## MgY2Se4 (Fmm2)
PBEsol results
remark: doubtful: a label or description may not fit the structure that was computed
cell volume per atom: 25 Å3/atom

## BiSbSeTe2, sheet
PBEsol+D3(BJ) results
remark: doubtful
electron affinity: 4.6 eV

## Ga6PAs5 (R3)
PBEsol results
theoretical energy band gap: 0.6 eV

## W2CoAl3 (R-3m), +1.5% (0001) biaxial strain
PBEsol results
near-Fermi-level density of states (DOS, window half-width ≈ 0.2 eV): 0.306 states/eV per atom
E(ε) − E(0): 7.697 meV/atom
average of the two in-plane principal stresses (tension taken as positive): 6.037 GPa

## NbMoCdC (P-3m1)
PET-OMAD-S (machine-learned potential) results
frequency of the lowest Γ-point optical mode (negative values denote imaginary frequencies): 51.56 cm^-1

## C10H6Cl2N4 (P-1)
HSE06+D3 results
theoretical energy band gap: 2.5 eV

## Fe4Co (C2/m)
PBEsol results
cell volume per atom: 11 Å3/atom

## SrCd2Au2Al2 (R-3m)
TPSS results
cell volume per atom: 22 Å3/atom

## Rb2AsSnH (P2_1/m)
GW (G0W0@r²SCAN) results
theoretical energy band gap: 1.5 eV

## Y3Si7 (Cmmm)
r2SCAN results
ρ_calc: 4.022 g/cc
mean nearest-neighbour distance: 2.717 Å
length of lattice vector a: 3.859 Å
length of lattice vector b: 25.26 Å
unit cell dimension c: 3.925 Å
mean first-shell distance ⟨R⟩ for the Si site: 2.859 Å

## Ca2H3Br (P-3m1), +1.6% uniaxial strain along [0001]
DSH results
theoretical Eg^dir: 3.524 eV

## TaW3Se8 (P-6m2), -0.8% (0001) biaxial strain
GFN1-xTB (tight binding) results
near-Fermi-level density of states (DOS, window half-width ≈ 0.4 eV): 0.348 states/eV per atom
E(ε) − E(0): 1.572 meV/atom
average of the two in-plane principal stresses (tension taken as positive): -1.514 GPa

## Pb3Zn3S2Se4 (P3m1)
optB88-vdW results
E_f: -0.6 eV atom⁻¹

## Sr2ScPt4Ga3 (P-4m2)
SevenNet-l3i5 (machine-learned potential) results
Hill-averaged shear modulus GH: 18.90 GPa
Young's modulus (Voigt–Reuss–Hill average): 53.16 GPa
elastic stiffness c11: 110.9 GPa
elastic stiffness c12: 73.23 GPa
elastic stiffness c13: 91.06 GPa
elastic stiffness c33: 138.8 GPa

## Mg2AuInS4 (I-42m), +2% biaxial strain in the (001) plane
PET-MAD-S 1.6 (machine-learned potential) results
cell volume per atom: 24 Å3/atom

## Y3Tl (Pm-3m), +0.75% biaxial strain in the (111) plane
r2SCAN results
near-Fermi-level density of states (DOS, window half-width ≈ 0.2 eV): 1.516 states/eV per atom
average electron speed at the Fermi level: 2.259 10⁵ m/s
E(ε) − E(0): 1.061 meV/atom
average of the two in-plane principal stresses (tension taken as positive): 0.698 GPa